DFT-r2SCAN gives CdMgS2 in Pmn21 a volume of 24 Å³ per atom. HISS+SOC gives InPt2MgBa in F222 a volume of 23 Å³ per atom. PET-OMat-S (machine-learned potential) predicts that In3Sc6CdMg2 in C2/m has a volume of 23 Å³ per atom. DFT-PBEsol gives Li2CsF3 in I4/mmm a volume of 13 Å³ per atom. PET-OMat-S (machine-learned potential) gives Ga3Al2Bi5 in C2 a volume of 34 Å³ per atom. PET-OMat-S (machine-learned potential) gives MgZnS2 in P3m1 a volume of 22 Å³ per atom. GFN1-xTB (tight binding) predicts that GaBi3Se6 in R3m has a volume of 25 Å³ per atom. AM05 predicts that Ga2ZnTi in P4/mmm has a volume of 15 Å³ per atom. GAM predicts that AlAgTa in Imma has a volume of 17 Å³ per atom. r2SCAN+D3(BJ) gives Au2PtBa3As3 in R32 a volume of 27 Å³ per atom. DFT-PBEsol predicts that Na3H2At in I4/mmm has a volume of 21 Å³ per atom. DFT-HSE06 gives AlCsC2S6 in R-3 a volume of 24 Å³ per atom.